First-principles data

With HSE06@PBE, we obtain for ordered Mg0.25Cd0.5Hg0.25S in Cm (with the lattice vectors of MgCd2HgSe4) a calculated lowest direct band-gap energy E_dir of 1.701 eV.
Calculations on Ga4Cl7 in R-3m (at a pressure of 4 GPa) with TPSS yield a calculated lowest direct band-gap energy E_dir of 3.256 eV.
With DFT-PBE, we obtain for ordered Hg0.5Zn0.5S0.75Se0.25 in P3m1 a calculated lowest direct band-gap energy E_dir of 0.152 eV.
Calculations on moissanite-6H (silicon carbide) (+1.5% biaxial strain in (0001), no Poisson relaxation) with HSE06@PBE yield a calculated lowest direct band-gap energy E_dir of 4.164 eV. When unstrained SiC (3C, F-43m) is measured, the smallest direct gap is 6.0 eV (298 K).
With GW (G0W0@PBE), we obtain for CaMgF4 in Cmmm (+1.2% uniaxial strain along [100]) a calculated lowest direct band-gap energy E_dir of 10.51 eV.
Calculations on KNbO3 in Amm2 (+4.5% shear strain between [001] and [010]) with GW (G0W0@PBE) yield a calculated lowest direct band-gap energy E_dir of 4.109 eV.
Calculations on Cd6SeSTe4 in P3 ([1-100] axis strained uniaxially by -1.2%) with DFT-PBE yield a calculated lowest direct band-gap energy E_dir of 0.352 eV.
With GW (G0W0@PBEsol), we obtain for ordered Sn0.25Si0.75C in P3m1 ((0001) biaxial strain, ε = +0.75%) a calculated lowest direct band-gap energy E_dir of 3.416 eV.
Calculations on Li2Nb4O11 in C2/m with DFT-HSE06 yield a calculated lowest direct band-gap energy E_dir of 4.152 eV.
Calculations on a free-standing 2D crystal of ordered Ge0.5Sn0.5Se2 with DFT-HSE06 (remark: doubtful: the step to a band edge, which was taken from another method's bands, may not hold here) yield a calculated lowest direct band-gap energy E_dir of 1.029 eV.
With DFT-r2SCAN, we obtain for K2LiSbI6 in Fm-3m a calculated lowest direct band-gap energy E_dir of 2.435 eV.
With DFT-PBEsol, we obtain for ordered In0.125Ga0.125Al0.75N in C2/m a calculated lowest direct band-gap energy E_dir of 3.078 eV.